Simulation summary

Cs5HI4 (I4) by r2SCAN+rVV10 => electron effective mass 0.84 m0
KBa4U3O12 (Im-3m) by r2SCAN+U => electron effective mass 8.10 m0
KCaIBr2 (Cmcm) by r2SCAN+rVV10 => electron effective mass 0.85 m0
Ag2Ga2Te3Se (C2) by r2SCAN+rVV10 => electron effective mass 0.10 m0